Formula & System & Method & Remark & log10 of the reactive sticking coefficient at 300 °C, neglecting site blocking by the layer \\
\hline
dissociation of adsorbed CO₂ into adsorbed CO and O on O-precovered Mo(110) (10.7 O atoms per nm²) & cell cross-section 1.12 nm^2 & harmonic transition-state theory on r2SCAN+rVV10//rev-vdW-DF2 & the same calculation in rev-vdW-DF2 missed its lab check on clean surfaces' barriers; the layer has a lower arrangement that the search missed; any barrier to entering the layer is left out & -0.3 \\